DFT results

Ti4C3 [I4/mmm, No. 139] / DFT-PBEsol / volume 11.2 Å³/atom